First-principles data

CHGNet 0.3.0 (machine-learned potential) run on cubic SnS2 (stannic sulfide) [Fd-3m], -3.6% uniaxial strain parallel to [001] finished: volume = 24.7 Å³/atom
GGA-PBEsol run on monoclinic ordered InSe0.5S0.5 [P2/m] (remark: doubtful: it relaxed to a cell whose proportions differ from the given one's by over 8%) finished: static permittivity = 22.0
r2SCAN-L run on monoclinic ordered TaZr0.5Ti0.5Si [C2/m] finished: volume = 16.6 Å³/atom
r²SCAN run on rhombohedral InCuSi2O6 [R32] finished: density = 6.263 g/cm³, mean distance to the nearest neighbour = 1.859 Å, lattice constant a = 4.963 Å, lattice constant c = 12.33 Å, mean distance from Si to its 6 nearest neighbours = 1.809 Å
TASK run on tetragonal ZnNbSc2 [P4/mmm], biaxial ε∥ = -2.4%, (100) plane finished: density of states within about 0.2 eV of the Fermi level = 0.721 states/eV per atom, mean Fermi velocity = 3.765 10⁵ m/s
LDA run on SiGe7 [P-4m2] finished: lowest optical phonon at the zone centre (negative if imaginary) = 72.75 cm⁻¹
GGA-PBEsol run on hexagonal ordered V2Ge0.5Si0.5N [P-6m2] finished: energy of formation = -0.89 eV/atom
r²SCAN run on hexagonal CuPtTi [P-6m2] finished: volume = 14.4 Å³/atom
TM run on trigonal TiSi2C3 [P3m1] finished: energy of formation = -0.18 eV/atom
DD-r2SCANH run on monoclinic Li2TeSeO6F2 [Cm] finished: theoretical band gap = 7.37 eV
r2SCAN+D3(BJ) run on monoclinic ordered InGaTe0.5Se2.5 [Cm] (remark: doubtful) finished: hole mass (harmonic mean over directions) = 0.756 m_e
GGA-PBEsol run on tetragonal YLiS2 [I4_1/amd], biaxial ε∥ = +1.6%, (001) plane finished: volume = 20.3 Å³/atom
GGA-PBEsol run on MgZrIrIn [F-43m], +3% uniaxial strain along [110] (remark: doubtful) finished: mean electronic relative permittivity = 20.81, long-wavelength refractive index (mean over directions) = 4.562
GGA-PBEsol run on tetragonal Sn4C3Ge [I-42m] finished: energy of formation = 0.73 eV/atom
r²SCAN run on rhombohedral BaClBr [R-3m] finished: theoretical smallest direct gap = 5.573 eV
r²SCAN run on tetragonal PtRu [P4/mmm], in the FePt lattice (remark: without LO-TO splitting) finished: top optical phonon = 228 cm-1
SevenNet-0 (machine-learned potential) run on KPO3 [R3m] finished: elastic constant C44 = 2.94 GPa, Poisson's ratio (Hill average) = 0.345, longitudinal speed of sound in a polycrystal = 2.811 km/s, transverse speed of sound in a polycrystal = 1.368 km/s, elastic Debye temperature = 172.6 K
GGA-PBEsol run on trigonal Ga5InAs3Sb3 [P3m1], biaxial ε∥ = +1.6%, (0001) plane finished: volume = 27.2 Å³/atom
MACE-MPA-0 (machine-learned potential) run on trigonal Ti2NbSiC4 [P3m1] finished: lowest optical phonon at the zone centre (negative if imaginary) = 79.76 cm⁻¹
PET-MAD-S 1.6 (machine-learned potential) run on tetragonal ordered In0.25Ga0.5Al0.25P [P-42m] finished: mean lattice thermal conductivity at 300 K = 37.69 W/(m K), lattice thermal conductivity across the c axis at 300 K = 37.29 W/(m K), lattice thermal conductivity along the c axis at 300 K = 38.49 W/(m K), mean lattice thermal conductivity at 300 K with a single isotope of each element = 38.46 W/(m K)
TASK run on monoclinic Li2SiO3 (dilithium metasilicate) [Cc] finished: theoretical band gap = 7.90 eV
HSE03 run on monoclinic FeMn2 [C2/c] finished: density of states within about 0.2 eV of the Fermi level = 0.592 states/eV per atom
LDA run on trigonal dititanium carbide [R-3m] finished: volume = 12.5 Å³/atom
r2SCAN+SOC run on tetragonal ordered Ta0.5Nb0.5W0.5Mo0.5 [P4mm] finished: volume = 16.7 Å³/atom